ordered ZnSn0.5Ge0.5N2 in Pc, No. 7; HSE06 hybrid DFT; E_form: -0.1 eV/atom
IrRu in P-6m2, No. 187; LAK; E_form: 0.0 eV/atom
CsCu3Se2 in P-3m1, No. 164; r2SCAN meta-GGA; E_form: -0.5 eV/atom
ordered Hg0.75Zn0.25Se0.5Te0.5 in R3m, No. 160; optPBE-vdW; E_form: -0.2 eV/atom